HSE gives SrLa2SnO6 [R3, rhombohedral] a theoretical direct band gap of 5.45 eV, a theoretical band gap with SOC of 5.09 eV and a theoretical minimum vertical band gap in the presence of SOC of 5.44 eV.

r²SCAN gives MoSi2-type FeAl2 [I4/mmm, tetragonal] a DOS at the Fermi level of 0.007 per eV per atom.